Task: estimate the r2SCAN result for orthorhombic BaSi₄Sr (C222₁).
Answer: lightness in the CIE L*a*b* color space 79, color coordinate a* -4, color parameter b* 3 and chroma C* 5

Task: estimate the r2SCAN result for tetragonal AgMgSc₂ (P4/mmm).
Answer: average Sc Bader charge 1.27 e, average Mg Bader charge -0.43 e and average Ag Bader charge -2.12 e

Task: estimate the r2SCAN result for tetragonal LaOPPd (P4/nmm).
Answer: main component V_zz of the EFG tensor at O 0.70 ×10²¹ V/m², EFG asymmetry (O) 0.00, O NQCC (absolute value) 0.433 MHz and O NQR frequency ν_NQR (highest line) 0.130 MHz

Q: What does r²SCAN+rVV10 give for the 121Sb Mössbauer spectrum of BaSb (Pbca)?
A: The Sb isomer shift δ (vs. InSb) is 0.32 mm/s, the Sb quadrupole coupling constant is -18.47 mm/s, the main component V_zz of the EFG tensor at Sb is 42.1 ×10²¹ V/m² and the EFG asymmetry (Sb) is 0.08.

Task: estimate the r²SCAN+rVV10 result for monoclinic ErNa₃Nd₂Te₆ (C2/m).
Answer: formation energy -1.6 eV per atom

Q: What does r2SCAN give for tetragonal AlIr₂SrTa (I4̄m2)?
A: The formation energy is -0.7 eV per atom.

In experiments on Mn (β, P4332), the formation enthalpy is 2 kJ/mol (298 K).
Q: What does r2SCAN give for cubic manganese (Im3̄m)?
A: The formation energy is 0.0 eV per atom.

Task: estimate the r2SCAN result for trigonal As₄Cu₄Sr₃ (P3̄m1).
Answer: C_abs/V of a small sphere in water (400–700 nm) 13 μm²/μm³ and C_abs/V of a small sphere in water (700–1350 nm) 10 μm²/μm³

Task: estimate the r2SCAN result for HfPdZnIn (F-43m).
Answer: wavelength of the reflectance dip 400 nm and dip reflectivity R_dip 37 %

Q: What does r²SCAN+U give for orthorhombic MnO₆PuRa₂ (Fmmm)?
A: The absolute local spin moment on Mn including SOC is 3.30 μB and the absolute local spin moment on Pu including SOC is 2.65 μB.

Q: What does r2SCAN give for VRu3 (Pmm2)?
A: The n(V 3d) per atom summed over filled states is 3.8, the V 3d-band center vs. E_F (occupied states) is -2.00 eV, the n(Ru 4d) per atom summed over filled states is 7.2 and the Ru 4d-band center vs. E_F (occupied states) is -3.01 eV.

Q: What does r²SCAN+rVV10 give for triclinic C₁₀H₁₆Cl₂N₄O₈ (P1̄)?
A: The Pugh's ductility index (B/G) is 2.54, the longitudinal wave speed c_L is 3.95 km/s, the S-wave velocity V_S is 2.01 km/s, the average sound velocity is 2.25 km/s, the T_Debye is 320 K and the minimum lattice thermal conductivity κ_min is 1.0 W/mK.

Q: What does r²SCAN+rVV10 shifted to the HSE06 gap give for monoclinic C₁₄H₁₂BrF₃O₂ (P2₁)?
A: The optical absorption edge at 1 μm⁻¹ (direct transitions only) is 5.04 eV, the calculated absorption onset relative to the band gap is 0.02 eV, the optical absorption edge at 10 μm⁻¹ (direct transitions only) is 5.08 eV, the direct absorption coefficient at 589 nm is 0.00 per μm and the ideal PCE at 0.5 μm absorber thickness (direct transitions only) is 0.0 %.

Q: What does r2SCAN give for tetragonal Cu₂Ga₂Hf (P4/nmm)?
A: The unscreened free-electron (Drude) plasma energy is 5.09 eV, the unscreened plasma energy (minimum over polarisation directions) is 4.82 eV, the lowest plasmon energy ħω_pl is 14.55 eV, the solar absorptance α_s (opaque) is 42 %, the visible light transmittance of a 10 nm film is 29 % and the width of the hyperbolic frequency range is 0.00 eV.

Task: estimate the r2SCAN result for triclinic Ca₅N₆Ti₂ (P1̄).
Answer: electron effective mass in a direction tilted 23 degrees from the perpendicular to the ab plane 0.57 mₑ, effective mass of electrons at an angle of 16° to [11̄0] 1.0 mₑ and effective mass of electrons at an angle of 23° to [110] 1.1 mₑ

Q: What does r2SCAN give for tetragonal CaGa₂La₂ (P4/mbm)?
A: The mean Bader atomic volume of calcium is 18.1 Å³, the mean Bader atomic volume of lanthanum is 28.8 Å³ and the mean Bader atomic volume of gallium is 35.1 Å³.